r2SCAN meta-GGA predicts that rutile GeO2 (P42/mnm) with Ti on 2.08% of the Ge sites (7.5×10²⁰ cm⁻³) (periodic array of neutral dopants, at the undoped r2SCAN lattice, no spin-orbit coupling) (remark: not checked against measurements) has a mean energy of the second-lowest Ti d level in the conduction band (above the valence band edge) of 3.35 eV, a bottom of the second-lowest Ti d level in the conduction band (above the valence band edge) of 3.26 eV, a top of the second-lowest Ti d level in the conduction band (above the valence band edge) of 3.43 eV, a filling of the second-lowest Ti d level in the conduction band of 0.0 % and a share on Ti of the second-lowest Ti d level in the conduction band of 83 %.